Calculated properties

3C-carborundum, Y_C, charge +3, Y relaxed off the site, no free-carrier scattering, 1e20 defects/cm³ by PBEsol (partly with r2SCAN force constants) + T-matrix and Boltzmann transport (remark: the same calculation in r2SCAN missed its lab check on dopants that give free carriers; the defect's scattering is probably a little low; may not be converged in the phonon mesh; from a small supercell, whose images affect the defect strongly) → phonon thermal conductivity at 200 K 175 W m-1 K-1, phonon thermal conductivity at 400 K 113 W m-1 K-1, phonon thermal conductivity at 600 K 87.0 W m-1 K-1